Computed values

| Crystal | Symmetry | Method | Bulk modulus B0 [GPa] |
|---|---|---|---|
| Sr2ScTaO6 | C2/m, monoclinic | GGA-PBE | 150 |